{"compound": "SiS2", "space_group": "Cc", "method": "PBEsol", "⟨d⟩ from the S site to its 2 NNs [Å]": 2.143}